Calculated properties

amorphous MoO$_3$ with 4.1 × 10¹⁴ OH/cm² (model of Mo native oxide), inhibitor layer of butanethiol (bound by BuSH + OH* → C4H9S* + H2O), A = 1.46 nm², θ = 0.7 molecules nm⁻² | r2SCAN+rVV10 (remark: one patch of a glass that a learned potential made; this layer may not form) | average S-Mo bond length to the surface 2.55 Å | Bader charge of the largest adsorbed moiety of a molecule, averaged over the molecules -0.27 e | Δμ per cell vs. the uninhibited surface (positive for positive end outward) 0.25 e Å